Calculations on a Zn atom occupying an In lattice site in ordered In<sub>0.5</sub>Ga<sub>0.5</sub>S (space group No. 160) (1 in 7) with rev-vdW-DF2 yield a calculated widest gap near the Fermi level of 0.598 eV and a calculated gap between filled and empty levels of 0.000 eV.
Experiment gives Ga2O3 (C2/m) a formation enthalpy of -1079.5 kJ/mol. With DFT (PBEsol), we obtain for α-Ga<sub>2</sub>O<sub>3</sub> an energy of formation of -2.0 eV/atom.
Calculations on Cu (space group No. 225) with revPBE yield a density of states within about 0.2 eV of the Fermi level of 0.295 states/eV per atom and a mean Fermi velocity of 11.04 10⁵ m/s.
With PBE+D3(BJ), we obtain for a Bi atom occupying a Se lattice site (site 3 of 6) in ordered PtS<sub>0.25</sub>Se<sub>1.5</sub>Te<sub>0.25</sub> (space group No. 156) (1 in 24) a lattice constant a of 3.797 Å, a lattice constant c of 19.43 Å, a mean distance from the doped site to its 3 nearest neighbours of 2.733 Å and a change in volume per atom of 1.327 %.
With SevenNet-l3i5 (machine-learned potential), we obtain for a B atom occupying a Si lattice site in GeSi<sub>2</sub>N<sub>4</sub> (space group No. 122) (1 in 8) a substitution energy of 2.2 eV.
With PBEsol+D3(BJ), we obtain for a (110)-oriented surface of rock-salt LiI (8.5 Å film) a surface energy of 0.4 J/m2.
Calculations on Ge2SiN4 (space group Imma) with DFT (PBE) yield a lattice constant a of 5.736 Å, a lattice constant b of 5.765 Å and a lattice constant c of 8.138 Å.
Calculations on a (11-20)-oriented surface of WC-type ZrS (6.9 Å film) with DFT (PBE) yield a surface energy of 1.7 J/m2.